We ran DFT-r2SCAN on CuAgSr₂S₄ (C2/m, No. 12) (remark: doubtful: the gap is so narrow that the bands may be inverted) and found that its orientationally averaged effective hole mass (harmonic average) is 0.786 m0. When BiSrBaAsO₆ (R3, No. 146) is calculated with TASK, the orientationally averaged effective hole mass (harmonic average) is 0.874 m0. When Au₄Sr₄As₃P (Imm2, No. 44) is calculated with DFT-r2SCAN, the orientationally averaged effective hole mass (harmonic average) is 0.140 m0. When Nb₂GaLuO₈ (Cm, No. 8) is calculated with r2SCAN+D3(BJ)-ATM (remark: doubtful), the orientationally averaged effective hole mass (harmonic average) is 2.808 m0. We ran DFT-PBEsol on CaRbCsCl₄ (I4mm, No. 107) and found that its orientationally averaged effective hole mass (harmonic average) is 2.750 m0, its G_Hill is 7.39 GPa, its E_VRH is 19.73 GPa, its elastic stiffness c11 is 45.06 GPa and its elastic stiffness c12 is 5.55 GPa. We ran DFT (LDA) on lead orthogermanate (Pb₂GeO₄) (P1, No. 1) and found that its orientationally averaged effective hole mass (harmonic average) is 1.262 m0. We ran DFT-PBEsol on KCsS (F-43m, No. 216) (remark: doubtful) and found that its orientationally averaged effective hole mass (harmonic average) is 2.155 m0. We ran mTASK on AlInSc₂N₄ (Pm, No. 6) (remark: doubtful) and found that its orientationally averaged effective hole mass (harmonic average) is 0.994 m0.